Computed values

According to GAM, the (10-10) face of Ga3N2P (P31m) (10.2 Å film) has an E_vac − E_CBM of 4.2 eV.
According to DFT (LDA), the (010) face of ordered Rb0.5K0.5C (Pnma) (5.7 Å film) has an ionization potential (IP) of 3.6 eV.